Calculated properties

According to HISS, a substitutional Sr impurity at the Y site (Sr_Y) in yttrium iron carbide YFeC (P42/mmc) (1 in 8) (remark: doubtful) has a total spin magnetic moment of the cell of 21.74 Bohr magnetons.
At the GGA-PBEsol level, a neutral Al vacancy (V_Al) (site 2 of 4) in ordered Ga0.125Al0.875As (Amm2) (64-atom cell) (remark: doubtful: the moment doesn't fit the electron count, so bands are partly filled on this k-mesh) shows a total spin magnetic moment of the cell of 1.75 Bohr magnetons and a largest atomic spin magnetic moment of 0.192 Bohr magnetons.
At the SCAN+rVV10 level, a substitutional Fe impurity at the Pd site (Fe_Pd) in barium lanthanum palladium oxide BaLa2PdO5 (P4/mbm) (1 in 4) shows a total spin magnetic moment of the cell of 3.999 Bohr magnetons and a largest atomic spin magnetic moment of 3.541 Bohr magnetons.
According to GGA-PBEsol, a neutral Al vacancy (V_Al) in zinc chromium aluminum oxide Zn2CrAl3O8 (R-3m) (28-atom cell) has a total spin magnetic moment of the cell of 3 Bohr magnetons and a largest atomic spin magnetic moment of 1.353 Bohr magnetons.
At the AM05 level, a neutral Br vacancy (V_Br) (site 2 of 2) in titanium mercury bromide Ti2HgBr4 (C2/m) (28-atom cell) shows a total spin magnetic moment of the cell of 1 Bohr magnetons and a largest atomic spin magnetic moment of 0.318 Bohr magnetons.
According to r²SCAN, a substitutional Ta impurity at the Cu site (Ta_Cu) in wurtz-stannite copper zinc silicon sulfide (12.5% Ta) has a total spin magnetic moment of the cell of 1.926 Bohr magnetons and a largest atomic spin magnetic moment of 0.784 Bohr magnetons.
At the revTPSS level, Cl substituting for N (site 4 of 7) in Ta2Nb3V2N7 (P3m1) (4.76% Cl) (remark: doubtful) shows a total spin magnetic moment of the cell of 0.226 Bohr magnetons and a largest atomic spin magnetic moment of 0.059 Bohr magnetons.
According to AM05, a substitutional P impurity at the O site (P_O) (6-fold site) in hexagonal yttrium oxide (P-3m1) (1 in 18) has a total spin magnetic moment of the cell of 1 Bohr magnetons.
At the r²SCAN level, a neutral In vacancy (V_In) (site 2 of 4) in In4Ga3P6As (Imm2) (28-atom cell) (remark: doubtful: the moment doesn't fit the electron count, so bands are partly filled on this k-mesh) shows a total spin magnetic moment of the cell of 1.344 Bohr magnetons and a largest atomic spin magnetic moment of 0.222 Bohr magnetons.
According to MGGAC, Mn substituting for Pt in PtN2 (Pa-3) (6.25% Mn) has a total spin magnetic moment of the cell of 3.002 Bohr magnetons and a largest atomic spin magnetic moment of 3.237 Bohr magnetons.
At the HSE level, a substitutional Ni impurity at the Pt site (Ni_Pt) (site 1 of 5) in intermetallic WPt14Pd (P4/mmm) (1 in 28) (remark: doubtful) shows a total spin magnetic moment of the cell of 8.122 Bohr magnetons.
At the r²SCAN level, V substituting for Cr in K2Cr2O7 (C2/c) (1 in 8) shows a total spin magnetic moment of the cell of 1 Bohr magnetons and a largest atomic spin magnetic moment of 0.696 Bohr magnetons.
At the GGA-PBEsol level, a substitutional Pb impurity at the Li site (Pb_Li) in lithium manganese(III) oxide (Fddd) (1 in 8) shows a total spin magnetic moment of the cell of 1 Bohr magnetons.
At the rVV10 level, a substitutional S impurity at the Cl site (S_Cl) (site 2 of 2) in titanium mercury chloride Ti2HgCl4 (P-1) (1 in 16) shows a total spin magnetic moment of the cell of 1 Bohr magnetons and a largest atomic spin magnetic moment of 0.913 Bohr magnetons.
At the r²SCAN level, a neutral interstitial H atom (H_i) in lithium chloride (P63/mmc) (48-atom cell) shows a total spin magnetic moment of the cell of 1 Bohr magnetons and a largest atomic spin magnetic moment of 0.590 Bohr magnetons.
According to DFT-LDA, a substitutional Cu impurity at the Mg site (Cu_Mg) in MgIn2GeN4 (I-42m) (1 in 5) (remark: doubtful: the run may have ended in a false, metastable or unconverged electronic or spin state) has a total spin magnetic moment of the cell of 0.000 Bohr magnetons and a largest atomic spin magnetic moment of 0.000 Bohr magnetons.
At the GGA-PBEsol level, a substitutional N impurity at the O site (N_O) (next to 2 Zr) in ordered PbZr0.5Ti0.5O3 (Cm) (1 in 18) shows a total spin magnetic moment of the cell of 1 Bohr magnetons and a largest atomic spin magnetic moment of 0.595 Bohr magnetons.
At the GGA-PBEsol level, a substitutional Na impurity at the vanadium site (Na_V) in vanadium monoselenide (Cmcm) (1 in 16) (remark: doubtful: the moment doesn't fit the electron count, so bands are partly filled on this k-mesh) shows a total spin magnetic moment of the cell of 2.74 Bohr magnetons and a largest atomic spin magnetic moment of 2.108 Bohr magnetons.
At the AM05 level, a neutral Hg vacancy (V_Hg) in ordered Cd0.5Hg0.25Zn0.25S (P1) (32-atom cell) (remark: doubtful: the moment doesn't fit the electron count, so bands are partly filled on this k-mesh) shows a total spin magnetic moment of the cell of 1.075 Bohr magnetons and a largest atomic spin magnetic moment of 0.196 Bohr magnetons.
According to GGA-PBEsol, a neutral Al vacancy (V_Al) (site 1 of 2) in ordered Al0.5Ga0.5N (P3m1) (32-atom cell) (remark: doubtful: two programs disagree under PBEsol) has a total spin magnetic moment of the cell of 1 Bohr magnetons.
According to r2SCAN+D3(BJ), Bi substituting for Se (site 3 of 3) in MoSSe (P3m1) (1 in 12) (remark: doubtful: the moment doesn't fit the electron count, so bands are partly filled on this k-mesh) has a total spin magnetic moment of the cell of 0.875 Bohr magnetons and a largest atomic spin magnetic moment of 0.124 Bohr magnetons.
At the r²SCAN level, a substitutional Ti impurity at the vanadium site (Ti_V) in D022 VPd3 (I4/mmm) (1 in 8) (remark: doubtful) shows a total spin magnetic moment of the cell of 8.256 Bohr magnetons.
At the N12 level, a neutral O vacancy (V_O) in MgH6Cu3O6Cl2 (P-3m1) (36-atom cell) shows a total spin magnetic moment of the cell of 4 Bohr magnetons and a largest atomic spin magnetic moment of 0.579 Bohr magnetons.
At the GGA-PBEsol level, a neutral Zn vacancy (V_Zn) (site 4 of 5) in ordered Mg0.125Zn0.875S0.125Se0.875 (Cm) (32-atom cell) (remark: doubtful) shows a total spin magnetic moment of the cell of 0.339 Bohr magnetons and a largest atomic spin magnetic moment of 0.059 Bohr magnetons.